First-principles data

DFT-PBEsol run on thallium bismuth sulfide (space group R-3m), neutral point defect Vac(S), 28-atom supercell finished: mean outward shift of the defect site's first shell of neighbours = -0.077 Å, largest shift of a host atom = 0.155 Å
DFT-PBEsol run on Lu2CdSe4 (space group Fd-3m), neutral Lu vacancy, 28-atom cell finished: mean outward shift of the defect site's first shell of neighbours = -0.019 Å, largest shift of a host atom = 0.272 Å
DFT-PBEsol run on SrCd (space group Pm-3m), neutral point defect Vac(Sr), 32-atom supercell finished: mean outward shift of the defect site's first shell of neighbours = -0.018 Å, largest shift of a host atom = 0.059 Å
DFT-PBE run on HgZn3Te4 (space group P3m1), neutral point defect Te(Zn) (site 1 of 3), 32-atom supercell finished: mean outward shift of the defect site's first shell of neighbours = 0.278 Å, largest shift of a host atom = 0.377 Å